| formula | space group | method | result |
|---|---|---|---|
| triclinic C7H12N2O2 | P-1 | r2SCAN+rVV10 shifted to the HSE06 gap | refractive index at long wavelengths 1.63; electronic permittivity 2.65; refractive index at 589 nm 1.65; birefringence at long wavelengths 0.178; birefringence at 589 nm 0.191; Abbe number 54 |
| Pb(OH)Cl | C2/m | r2SCAN+rVV10 shifted to the HSE06 gap | refractive index at long wavelengths 2.09; electronic permittivity 4.36; refractive index at 589 nm 2.16; birefringence at long wavelengths 0.145; birefringence at 589 nm 0.173; Abbe number 21 |
| CuClF2 | P-1 | r2SCAN+rVV10 shifted to the HSE06 gap | refractive index at long wavelengths 1.62; electronic permittivity 2.64; refractive index at 589 nm 1.65; birefringence at long wavelengths 0.274; birefringence at 589 nm 0.295; Abbe number 26 |
| orthorhombic Tl2Ni3S4 | Fmmm | r2SCAN shifted to the HSE06 gap | refractive index at long wavelengths 3.06; electronic permittivity 9.37; refractive index at 589 nm 3.89; birefringence at long wavelengths 0.101; birefringence at 589 nm 0.305; onset of direct absorption at 1 per μm 1.95 eV |
| trigonal LaAlV2O8 | P-3m1 | r2SCAN shifted to the HSE06 gap | refractive index at long wavelengths 1.98; electronic permittivity 3.92; refractive index at 589 nm 2.03; birefringence at long wavelengths 0.025; birefringence at 589 nm 0.020; Abbe number 28 |
| triclinic C8H15ClN4O3 | P-1 | r2SCAN+rVV10 shifted to the HSE06 gap | refractive index at long wavelengths 1.78; electronic permittivity 3.16; refractive index at 589 nm 1.86; birefringence at long wavelengths 0.480; birefringence at 589 nm 0.613; Abbe number 11 |
| rhombohedral lacunar spinel GaMo4Se8 | - | r2SCAN shifted to the HSE06 gap | refractive index at long wavelengths 3.47; electronic permittivity 12.0; refractive index at 589 nm 3.82; birefringence at long wavelengths 0.004; birefringence at 589 nm 0.126; onset of direct absorption at 1 per μm 1.14 eV |
| triclinic RbScHBP2O9 | P-1 | r2SCAN shifted to the HSE06 gap | refractive index at long wavelengths 1.60; electronic permittivity 2.56; refractive index at 589 nm 1.61; birefringence at long wavelengths 0.019; birefringence at 589 nm 0.021; Abbe number 72 |